Computed values

[PBE0-D3(BJ)] gas-phase reaction SiH3(NsBu2) + HF → SiH2F(NsBu2) + H2 (remark: not checked against measurements; the barrier from the reactants' complex may be much higher): activation enthalpy at 298 K (one step, from separated reactants) = 100.1 kJ/mol, activation entropy at 298 K and 1 bar (one step, from separated reactants) = -152 J/(mol K)
[r2SCAN-D4/SMD//B3LYP-D4] hydrolysis of the Ge-Ge bond in GeH₂(OH)-GeH₃ (a cluster model of germanium) in aqueous solution, 3 additional explicit water molecules, pure water, direct pathway without an adduct (remark: this method missed its lab check; in ωB97M-V/SMD it lies below a neighboring minimum, so is no barrier from that side): Gibbs energy of the second transition state relative to the separated reactants (H transfer, 25 °C) = 112.8 kJ/mol
[PW6B95-D3(BJ)//ωB97X-D3(BJ)] the gas-phase reaction HfCp2Cl2 + Si(O)(OSiH3)2 → Hf(OSi(OSiH3)2(cyclo[CHCHCHCHCH]))CpCl2, second reactant: a molecular model of a silanone, which is an Si=O; surface modeled: silica (remark: not checked against measurements): activation enthalpy at 298 K (from separated reactants, singlet path) = 48.9 kJ/mol
[PBE0-D3(BJ)//ωB97X-D3(BJ)] the gas-phase dissociative ionization e⁻ + HfF2(OH) → HfF2 + OH⁺ + 2 e⁻ (remark: not checked against measurements; the spin-orbit correction may lower a closed shell slightly too much): thermochemical threshold energy at 0 K = 18.55 eV
[rev-vdW-DF2] SiCl₃I on the Ni/Si-terminated (111) surface of NiSi: zero-point energy change on adsorption = 0.02 eV, net Bader charge on the adsorbate = 0.01 e, work function change on adsorption (one adsorbate per 1.16 nm²) = -0.28 eV, highest harmonic wavenumber of the adsorbate = 582 cm-1
[HSE06 + Boltzmann transport with a constant mean free path] Nb4AlC3 (space group P63/mmc), r2SCAN structure (remark: the same calculation in r2SCAN missed its lab check; so anisotropic that a polycrystal's value can lie far from the mean): ordinary weak-field Hall coefficient at 295 K (negative if electron-like) (field along a) = -12.0 ×10⁻¹⁰ m³/C, ordinary weak-field Hall coefficient at 295 K (negative if electron-like) (field along c) = -3.93 ×10⁻¹⁰ m³/C, ordinary weak-field Hall coefficient at 295 K (negative if electron-like) (averaged over directions) = -9.28 ×10⁻¹⁰ m³/C
[optB88-vdW//rev-vdW-DF2] Rh(acac)(CO)2 adsorbed on Rh(111) precovered with 1.3 acac per nm², 1.57 nm² cell, acac: acetylacetonate (remark: the same calculation in rev-vdW-DF2 missed its lab check on clean surfaces): adsorption energy (negative if bound) = -3.30 eV, change in adsorption energy from the clean surface (positive if weaker) = -0.03 eV
[HSE06] rhombohedral intermetallic Li₃Ga₂ (space group R-3m), r2SCAN-relaxed structure: product ρλ of resistivity and mean free path (constant mean free path, along a) = 14.6 ×10⁻¹⁶ Ω m², product ρλ of resistivity and mean free path (constant mean free path, along c) = 17.9 ×10⁻¹⁶ Ω m², product ρλ of resistivity and mean free path (constant mean free path, from the conductivity's mean over directions) = 15.5 ×10⁻¹⁶ Ω m²
[RPBE on r2SCAN+rVV10 geometries] one Cu atom on free-standing graphene with a six-atom hole (one ring) whose 6 rim atoms each carry one F (remark: the same calculation in r2SCAN+rVV10 missed its lab check): energy relative to the free atom (at the transition state for passing through) = 1.27 eV, energy relative to an adatom on the pristine sheet (at the transition state for passing through) = 1.17 eV
[DLPNO-CCSD(T)/CBS//B3LYP-D4 plus ωB97M-V/SMD solvation] Si(NHSiH₃)₂(NH₂)-NH₂ + H₃O⁺ acid hydrolysis reaction in water (Si–N cleavage, silicon nitride cluster model), 3 additional explicit waters, etchant concentration 1 mol/L, associative mechanism, alternative to the lowest-energy path located (remark: this method missed its lab check; ωB97M-V's Si-N barriers are far below those from measured etch rates): Gibbs energy barrier at 25 °C (largest rise from the reactants or any minimum reached first) = 23.7 kJ/mol
[B2GP-PLYP-D3(BJ)//ωB97X-D3(BJ)] electron-induced loss of a singly charged fluorine cation from gas-phase IrF(CO) leaving neutral Ir(CO) and 2 free electrons (remark: not checked against measurements): thermochemical threshold energy at 0 K = 21.39 eV
[r2SCAN+rVV10//rev-vdW-DF2] the reaction Al(CH3)2ClF* + RuF4* → Ru(CH3)F4* + Al(CH3)ClF* on Al-terminated RuAl(100) (remark: the same calculation in rev-vdW-DF2 missed its lab check; the barrier may be too low, as DFT didn't follow the whole path): activation barrier from the separately adsorbed reactants = 0.85 eV
[transition-state theory on ωB97M-V//PBE0-D3(BJ)] gas-phase reaction ZnHF → Zn + HF (remark: not checked against measurements): log10 of the high-pressure rate constant in s⁻¹ (200 °C) = -17.2, log10 of the high-pressure rate constant in s⁻¹ (300 °C) = -11.7, log10 of the high-pressure rate constant in s⁻¹ (400 °C) = -7.8
[RPBE on rescaled r2SCAN geometries] hexagonal Pd₂Si (dipalladium silicide) (space group P-62m), V_Si–O complex, the lowest of the inequivalent Si sites, O next to 1 Si, host Si displaced off the lattice sites (remark: not checked against measurements): binding energy of interstitial O to the vacancy (positive if they attract, without zero-point energy) = 0.56 eV, binding energy of interstitial O to the vacancy (positive if they attract, with zero-point energy from r2SCAN) = 0.57 eV
[r2SCAN] nitrogen incorporated in place of oxygen in an amorphous oxide of In, Ga and Zn in the atomic ratio 2:1:2, fourfold O site in the pristine host, with Ga at 1.90 Å and Zn at 2.05, 2.05 and 2.05 Å (remark: a learned potential made the glass; not checked against measurements, and a related check on crystals missed; one site in one model): reaction energy of filling the O vacancy (negative if favourable) (from ½N2, charge 0 when empty and -1 when filled, Fermi level at the conduction band minimum) = -0.02 eV, reaction energy of filling the O vacancy (negative if favourable) (from ½N2, charge +2 when empty and -1 when filled, Fermi level at the conduction band minimum) = 1.20 eV
[a collision-limit estimate on PBE0-D3(BJ)] the gas-phase reaction Ir(hfac)(CO)2 → Ir(CO)2 + hfac, hfac: hexafluoroacetylacetonato (remark: not checked against measurements; spin-orbit coupling is treated only roughly): log10 of an upper bound on the high-pressure rate constant in s⁻¹ (200 °C) = -28.8, log10 of an upper bound on the high-pressure rate constant in s⁻¹ (300 °C) = -20.1, log10 of an upper bound on the high-pressure rate constant in s⁻¹ (400 °C) = -14.1